Within GW (G0W0 from PBE), rock-salt MgS (Fm-3m) is found to have a calculated band gap of 4.26 eV.

HgGeBi<sub>2</sub> (I-42d) was studied in LAK, where its calculated band gap equals 0.00 eV.